{"compound": "PdNiGe2", "space_group": "Pmn21", "method": "DFT (PBEsol)", "bulk modulus K [GPa]": 144}
{"compound": "Al4In2As5P", "space_group": "Cm", "method": "DFT (PBE)", "bulk modulus K [GPa]": 63}
{"compound": "Mg3ZnSn2O8", "space_group": "R-3m", "method": "MACE-MPA-0 (machine-learned potential)", "bulk modulus K [GPa]": 150}
{"compound": "NbSiC2", "space_group": "R3m", "method": "PET-MAD-S 1.6 (machine-learned potential)", "bulk modulus K [GPa]": 196}
{"compound": "GaAl4As5", "space_group": "Cm", "method": "PET-OMat-S (machine-learned potential)", "bulk modulus K [GPa]": 65}
{"compound": "IrCo6", "space_group": "C2/m", "method": "MACE-MPA-0 (machine-learned potential)", "bulk modulus K [GPa]": 215}
{"compound": "Cd3SSeTe", "space_group": "P3m1", "method": "DFT (PBEsol)", "bulk modulus K [GPa]": 49}
{"compound": "RbCdBr3", "space_group": "Pm-3m", "method": "DFT (PBEsol)", "bulk modulus K [GPa]": 30}